DFT results

According to rev-vdW-DF2//r²SCAN+rVV10, the reaction Ru(EtCp)2 → C14H17Ru* + H* (by C-H scission, on the surface's metal atoms; Ru(EtCp)2 = bis(ethylcyclopentadienyl)ruthenium) at a full inhibitor layer of butanal (bound by butanal → C4H7O* + ½ H2; 5.6 per nm²), less one molecule per cell, on clean TiN(100) surface (1.78 nm² cell) (remark: not checked against measurements) has a ΔE_r for forming the adsorbed products from the non-interacting reactants of 1.98 eV.